Simulation summary

tetragonal silicon disulfide, +1.6% biaxial strain in the (100) plane; sX-LDA; calculated band gap E$_{g}$: 3.78 eV